Q: What does r²SCAN+rVV10 give for rhombohedral potassium samarium sulfide KSmS2 (R-3m)?
A: The rms displacement along one axis at 0 K (K) is 0.060 Å, the rms displacement along one axis at 0 K (Sm) is 0.035 Å and the rms displacement along one axis at 0 K (S) is 0.052 Å.

Task: estimate the DFT (r2SCAN) result for tetragonal silver cadmium oxide Ag2CdO4 (I41/a).
Answer: rms displacement along one axis at 0 K (Ag) 0.033 Å, rms displacement along one axis at 0 K (Cd) 0.039 Å and rms displacement along one axis at 0 K (O) 0.056 Å

Task: estimate the r²SCAN+U result for rhombohedral calcium manganese tin oxide CaMn2SnO6 (R3).
Answer: rms displacement along one axis at 0 K (Ca) 0.047 Å, rms displacement along one axis at 0 K (Mn) 0.039 Å, rms displacement along one axis at 0 K (Sn) 0.031 Å and rms displacement along one axis at 0 K (O) 0.055 Å

Task: estimate the r²SCAN+rVV10 result for CuGa3As2Te2 (P-4m2).
Answer: rms displacement along one axis at 0 K (Cu) 0.050 Å, rms displacement along one axis at 0 K (Ga) 0.044 Å, rms displacement along one axis at 0 K (As) 0.041 Å and rms displacement along one axis at 0 K (Te) 0.038 Å